| formula | space group | case | functional | remark | result | experiment |
|---|---|---|---|---|---|---|
| the gas-phase dissociation TeMe(OSiMe3) → TeMe + OSiMe3 | - | - | B2GP-PLYP-D3(BJ)//ωB97X-D3(BJ) | not checked against measurements | bond strength (BDE, 0 K) 2.83 eV | - |
| Ru(PF3)5 adsorbed on Ru(0001) precovered with 5.0 O per nm² | - | 1.59 nm² cell | optB88-vdW//rev-vdW-DF2 | the same calculation in rev-vdW-DF2 missed its lab check on clean surfaces | adsorption energy E_ads (negative = bound) -0.93 eV; ΔE_ads relative to the clean surface (positive = weaker adsorption) -0.19 eV | - |
| α-NbO2 | I41/a | C on O's site, on the 16f site with 3 Nb neighbours at a mean 2.04 Å | r2SCAN | a lower state may be missing | unpaired electron number in the q = 0 state 0.0; unpaired electron number in the q = -1 state 1; unpaired electron number in the q = -2 state 0.0; C local moment for q = -1 (PAW sphere) -0.02 Bohr magnetons | - |
| Ge(111) with a monolayer of H (one on each outermost Ge atom) | - | etch step (*Ge)SiH(OH)2 + HCl(g) → *GeH + SiHCl(OH)2(g) (HCl breaking the last Si-Ge back bond), periodic slab with a lateral area of 1.25 nm² | HSE06-D3(BJ)//r²SCAN+rVV10 with a ωB97M-V cluster correction | r2SCAN+rVV10 missed its lab check on barriers | E_act (adsorbed reactants → TS) 1.40 eV; ΔE‡ measured from the separated reactants 1.09 eV; reverse activation barrier with respect to the adsorbed final state 2.05 eV | - |
| ordered Hf₀.₅Zr₀.₅O₂ | Pc, #7 | tungsten replacing hafnium, polar orthorhombic phase, Hf and Zr in alternate (001) planes, charge 0, spin 1, about C1 symmetry, nucleus: O with 1 W at 2.09 Å, 2 Zr at 2.16 to 2.27 Å and 1 Hf at 2.23 Å, 2.09 Å from the atom with the most spin | DD-PBE0 on HSE06 geometries | - | isotropic ¹⁷O HFCC 1.06 MHz; ¹⁷O dipolar hyperfine coupling T (A∥ = a_iso + 2T) 1.97 MHz; oxygen-17 quadrupole coupling constant (QCC) 1.55 MHz; N↑ − N↓ in the atom's Voronoi cell 0.063 electrons | - |
| β-ZrF₄(1̄11) slab | - | ligand transfer F* + AlCl(CH3)2 → CH3* + AlFCl(CH3), which hands CH3 to a top Zr atom (originally bonded to 6 F), lateral cell area of 1.80 nm² | ωB97M-V//r²SCAN+rVV10 | r2SCAN+rVV10 missed its lab check on barriers; a higher saddle may lie on the way; a lower path may exist; the barrier may be largely the molecule's release from another site | E(TS) − E(adsorbed state) 0.42 eV; energy of the TS referenced to the separated reactants -0.81 eV; reverse barrier height referenced to the adsorbed products 0.43 eV | - |
| the gas-phase protolysis InCp + CH3OH → In(CH3O) + CpH | - | - | transition-state theory with Eckart tunneling on ωB97M-V//ωB97X-D3(BJ) | this method missed its lab check on rates | log10 k at 100 °C (high-pressure limit, k in cm³ molecule⁻¹ s⁻¹) -22.5; log10 k at 200 °C (high-pressure limit, k in cm³ molecule⁻¹ s⁻¹) -20.6; log10 k at 300 °C (high-pressure limit, k in cm³ molecule⁻¹ s⁻¹) -19.3; log10 k at 400 °C (high-pressure limit, k in cm³ molecule⁻¹ s⁻¹) -18.4 | - |
| In-Ga-O in the amorphous phase (In:Ga at. ratio 2:1) | - | O atom (of a hydroxyl; neighbours In at 2.19 Å (which has 6 O), In at 2.23 Å (6 O), Ga at 2.24 Å (6 O); H at 0.981 Å; 0.98 Å from the defect) at interstitial H (charge -1; as a hydroxyl; nearest metals Ga at 2.6 Å, In at 2.7 Å, In at 2.7 Å, In at 2.8 Å and Ga at 3.0 Å) | r2SCAN | not checked against measurements; a learned potential made the glass; it may ionize in a larger cell; metals trap two of the electrons, and in HSE06 such forms are almost never as stable as charge +1; without the cell's charged background, about 0.2 eV higher per unit of positive charge; with the core hole its sign may differ | initial-state chemical shift of the O 1s binding energy from its mean in the defect-free film 0.90 eV; O 1s binding energy shift without final-state effects, relative to the same atom in the absence of the defect 1.44 eV | - |
| amorphous Ga-Zn oxide (Ga:Zn = 1:5) | - | O atom (bonded to 3 Zn; 3.62 Å from the defect) at an O vacancy (charge 0; the missing O was bonded to 4 Zn; nearest metals Zn at 1.5 Å, Zn at 1.7 Å, Zn at 2.4 Å, Zn at 2.9 Å and Zn at 3.0 Å) | LAK on r²SCAN geometries | such values missed their lab check; a learned potential made the glass; includes a lasting rearrangement of the glass | C_Q (e²qQ/h) of ¹⁷O 3.69 MHz | - |
| beta-Si₃N₄ | - | pair made of magnesium replacing silicon and magnesium replacing silicon, ground-state configuration in each charge state | HSE06 | not checked against measurements | lowest principal value of the elastic dipole tensor for q = -2, EF = E_VBM (positive = expansive) 16.5 eV; middle principal elastic dipole moment at charge -2, Fermi level at VBM (sign convention: positive expands the crystal) 23.8 eV; largest principal value of the elastic dipole tensor in charge state -2 with the Fermi level at the VBM (positive for lattice expansion) 33.4 eV | - |
| baddeleyite-type HfO₂ | - | pair made of tantalum replacing hafnium and yttrium replacing hafnium, ground-state configuration in each charge state | DD-r²SCAN | the supercell may bias an open shell's anisotropy; not checked against measurements | formation energy shift per percent of tensile biaxial (001) strain, q = -1, at EF = EV -121 meV/%; formation energy strain slope, uniaxial tension ∥ [100], q = -1, EF − E_VBM = 0 -81 meV/% | - |
| sapphire (Al₂O₃) | - | pair made of fluorine replacing oxygen and nitrogen replacing oxygen, charge -1, spin 1/2, about C1 symmetry, nucleus: O with 4 Al at 1.82 to 2.01 Å, 3.46 Å from the atom with the most spin | PBEsol on HSE06 geometries | this charge is never the stable one | isotropic ¹⁷O HFCC -27.8 MHz; ¹⁷O dipolar hyperfine coupling T (A∥ = a_iso + 2T) -0.80 MHz; oxygen-17 quadrupole coupling constant (QCC) 1.77 MHz; N↑ − N↓ in the atom's Voronoi cell 0.019 electrons | - |
| W | Pm-3n | A15 structure | r2SCAN | - | cell length a 5.051 Å | a = 5.051 Å (β-W (A15)) |
| thermal ALD of CuAl2 on Al/Cu-terminated θ-CuAl2(101) from Cu(acac)2, then Al(CH3)2Cl, then H2 | - | doses: 10 Pa for 2 s then 100 Pa for 10 s then 100 Pa for 10 s, with 5 s purges, acac: acetylacetonate | a mean-field microkinetic model on rev-vdW-DF2 (worse than guessing on published processes) | this model missed its lab check; growth from the precursor alone may be false; the precursor already loosens a ligand as it lands; the model has no sink for the precursor's carbon, so any that stays limits growth; saturation is unsure, as dense layers rebuild the surface; self-limited growth, off the film's composition, with solid C favoured; not yet steady | net growth per cycle (GPC) of Al at 300 °C 0.083 atoms/nm²; net growth per cycle (GPC) of Cu at 300 °C 0.19 atoms/nm² | - |
| surface reaction SiBr₃I_ads → SiBr₃_ads + I_ads on C54-type TiSi₂(131) terminated by both Si and Ti atoms (axis convention a < b < c) | - | - | harmonic transition-state theory on r²SCAN+rVV10//rev-vdW-DF2 | the same calculation in rev-vdW-DF2 missed its lab check on barriers; an adsorbate has partly split; it probably has a faster way to split; no saddle, as the path falls straight to the products | log10(kf/s⁻¹) at 200 °C 12.7; log10(kf/s⁻¹) at 300 °C 12.6; log10(kf/s⁻¹) at 400 °C 12.6 | - |
| HCl adsorbed on Si-terminated NiSi2(111) precovered with 10.4 Si per nm² | - | 1.15 nm² cell | rev-vdW-DF2 | - | intramolecular Cl–H bond length of the adsorbed species 1.37 Å | - |
| In-Zn-O in the amorphous phase (In:Zn at. ratio 2:1) | - | O atom (bonded to 2 In and 1 Zn; 3.23 Å from the defect) at interstitial H (charge -1; as H on metal; nearest metals In at 1.8 Å, Zn at 2.2 Å, Zn at 2.5 Å, In at 2.7 Å and In at 3.0 Å) | r2SCAN | not checked against measurements; a learned potential made the glass; usually not the lowest form at this charge; includes a lasting rearrangement of the glass; without the cell's charged background, about 0.2 eV higher per unit of positive charge; with the core hole its sign may differ | initial-state chemical shift of the O 1s binding energy from its mean in the defect-free film -0.30 eV; O 1s binding energy shift without final-state effects, relative to the same atom in the absence of the defect -0.06 eV | - |
| SiH₃SiHSiH₃/CH₂CHCH₂-covered δ-Ni₂Si(100) (b < a < c, Ni-terminated, 2.9 CH₂CHCH₂/nm²) | - | simulation cell of 1.05 nm² in the surface plane | rev-vdW-DF2 | the layer rearranges into a higher form than its reference, and a lower one may exist; an adsorbate has partly split; an adsorbed state may be short-lived | shortest interfacial Si–Ni bond, adsorbate Si to surface Ni 2.25 Å; shortest Si-Si bond length at the adsorbate/surface interface 2.86 Å; shortest interfacial H–Ni bond, adsorbate H to surface Ni 1.56 Å; r_max(Si–H), adsorbate-internal bonds 1.75 Å; length of the longest Si-Si bond within the adsorbed species 2.75 Å | - |
| Si(100)-(2×1), with one H on each dimer atom | - | etch step (*Si)2(*SiH)SnH + H(g) → (*Si)2SnH2 + *SiH• (H• breaking the Sn-Si dimer bond, from the Sn side; Sn in place of the reacting Si atom), 1.18 nm² cell | HSE06-D3(BJ)//r²SCAN+rVV10 | not checked against measurements | reaction energy from separated reactants to product -0.93 eV | - |
| the reaction CH3CHCH3* → CH3CCH3* + H* on Al-terminated Ni2Al3(10-11) | - | - | rev-vdW-DF2 | - | carbon-hydrogen distance in the activated complex (bond being broken) 2.13 Å; magnitude of the TS imaginary frequency with the slab atoms held fixed 482 1/cm; q_Bader(ads) at the TS -1.25 e; E_ZPE(TS) − E_ZPE(IS) -0.20 eV | - |
| wurtzite InN | P6₃mc, #186 | vanadium replacing indium, charge state +2, free-carrier scattering neglected, directionally averaged | PBEsol (partly with r²SCAN force constants) + T-matrix and Boltzmann transport | the same calculation in r2SCAN missed its lab check on dopants that give free carriers; the defect's scattering is probably a little low; the change in the bonds probably reaches beyond the atoms calculated; from a small supercell, whose images affect the defect strongly; the host's gap nearly or wholly closes in this functional | defect density required to reduce the lattice thermal conductivity by 10% at 300 K 5e+18 per cm³; defect density required to reduce the lattice thermal conductivity by 50% at 300 K 9.8e+19 per cm³ | - |
| rutile (101) TiO₂/ZrO₂ SL | - | period of 2 + 2 cation planes, zero-stress cell, P21/c symmetry, axes of the ideal rutile cell, single domain, constant strain, T = 0 K | r²SCAN+rVV10 with PBEsol's Born charges and ε∞ | this method missed its lab check; undoped rutile TiO2 comes out much too soft | static relative permittivity εr (lowest principal value) 49.5; intermediate principal static dielectric constant 63.4; maximum principal static relative permittivity 99.4 | - |
| initially bare Mo(110), then modified (added H: 1.2 per nm²) | - | recoil ejection of MoH from the surface, kick along the outward normal to the group MoH as a whole with ligands that it shared with its neighbours, which has 10 Mo-Mo and 2 H-Mo bonds to the surface and whose Mo lies 1.11 Å below the highest atom, 0.84 nm² cell at 0 K, one trajectory after a recoil of 7.852 eV, the departing fragment being the kicked atoms with any ligands that hung on them, less any that have broken away | r²SCAN molecular dynamics | - | height gained by the departing fragment at t = 13.99 fs 0.54 Å; height gained by the departing fragment at t = 27.19 fs 1.00 Å; height gained by the departing fragment at t = 44.79 fs 1.56 Å; height gained by the departing fragment at t = 62.39 fs 2.04 Å; height gained by the departing fragment at t = 82.19 fs 2.50 Å; height gained by the departing fragment at t = 108.59 fs 3.00 Å | - |
| polar orthorhombic (Pca21) ZrO₂ with Sr on 3.12% of the cation sites and Nb on 6.25% of the cation sites | - | zero external stress, single Zr₂₉Nb₂SrO₆₄ SQS cell, concerted ferroelectric switching by O migration across the cation layers via Pbcm | r²SCAN+rVV10 | - | V‡ per cation site 33.29 Å^3; computed band gap Eg (at the transition state) 3.68 eV | - |
| substitutional In on the As site near the In-terminated InAs(001) surface covered with HfO₂ | - | 1.1 Å into the InAs from interface 2, the lower cation-terminated (001) face of InAs against HfO2, at a site bonded to 4 In | r2SCAN | one site in one model; one charge is only metastable; the same calculation in HSE06 missed its lab check | 0/-1 CTL relative to the InAs VBM 0.48 eV; -1/-2 CTL relative to the InAs VBM 0.58 eV | - |
| cubic AlNi | Pm3̄m, #221 | pure shear stress on the (001) plane in the [100] direction | r2SCAN | - | Ni–Ni distance for the most elongated Ni–Ni neighbor pair under 0% shear strain 2.860 Å; Ni–Ni distance for the most elongated Ni–Ni neighbor pair under 1.4% shear strain 2.861 Å; Ni–Ni distance for the most elongated Ni–Ni neighbor pair under 3.5% shear strain 2.866 Å; Ni–Ni distance for the most elongated Ni–Ni neighbor pair under 7% shear strain 2.884 Å; Ni–Ni distance for the most elongated Ni–Ni neighbor pair under 10.5% shear strain 2.914 Å; Ni–Ni distance for the most elongated Ni–Ni neighbor pair under 14% shear strain 2.958 Å | - |
| OsAl | Pm-3m | Si migration by the vacancy mechanism, on Al's site, paired with a vacancy of Al | r2SCAN | in the lowest pair an atom of Os has filled the Al vacancy and left its own site empty | Bader charge on Si in the most stable configuration 1.01 e; μ(Si) in the lowest-energy state 0 Bohr magnetons; relaxation volume in the lowest-energy state -2.9 Å^3; d_min(Si-Os) in the lowest-energy configuration 2.52 Å; d_min(Si-Al) in the lowest-energy configuration 3.01 Å | - |
| a-In–Ga–Zn–O with cation ratio In:Ga:Zn = 1:2:1 | - | O atom (bonded to 2 In and 2 Ga; to 1 In and 2 Ga without the defect; 3.38 Å from the defect) at an O vacancy (charge +2; the missing O was bonded to 1 In, 1 Ga and 1 Zn; nearest metals Ga at 1.9 Å, Zn at 2.1 Å, In at 3.0 Å, In at 3.1 Å and In at 3.4 Å) | r2SCAN | not checked against measurements; a learned potential made the glass; the structure isn't a minimum in HSE06; includes a lasting rearrangement of the glass; without the cell's charged background, about 0.2 eV higher per unit of positive charge; with the core hole its sign may differ | initial-state chemical shift of the O 1s binding energy from its mean in the defect-free film 1.27 eV; O 1s binding energy shift without final-state effects, relative to the same atom in the absence of the defect 0.99 eV | - |
| bare GaSb(110) | - | etch step Br2(g) → 2 Br (each on 1 Ga) (Br2 breaking its Br-Br bond), 1.58 nm² cell | r²SCAN+rVV10 | its k-points omit Γ, so the gap may be too wide | vacuum-aligned HOMO level of the starting slab -5.12 eV; LUMO level of the slab before the etch step (E_vac = 0) -3.79 eV | - |
| the aqueous conversion of [Mn(C4H4O6)(H2O)4]⁺ (octahedral, quintet, ligand bound by 1 alcohol O and 1 carboxyl O, protonated at alcohol O and carboxyl O) to [Mn(C4H5O6)(OH)(H2O)4]⁺ (octahedral, quintet, ligand bound by 1 carboxyl O, protonated at alcohol O ×2 and carboxyl O) | - | balanced by liquid water; ligand, in any protonation state: L-tartrate | ωB97M-V/SMD//B3LYP-D4 with no outer waters | not checked against measurements | ΔG⦵ at 25 °C 27.5 kJ/mol | - |
| a-In–Ga–Zn–O with cation ratio In:Ga:Zn = 1:3:6 | - | O atom (bonded to 1 Ga and 2 Zn at 1.78 to 2.31 Å), quenched structure 6, no defects | LAK on r²SCAN geometries | such values missed their lab check; a learned potential made the glass; the sign means little, as η is near 1 | C_Q (e²qQ/h) of ¹⁷O 4.12 MHz | - |
| β-Ga2O3 | C2/m | Na on Ga's site, on the Ga site with 6 O neighbours at a mean 2.00 Å, net spin 0 μB at charge 0 and 1 μB at charge -1 | HSE06 | a lower electronic state was found; one vibration describes it poorly; from an extrapolated curve; such values missed their lab check | dimensionless Huang–Rhys coupling constant S for the defect relaxing in charge state -1 from its charge 0 geometry 120 | - |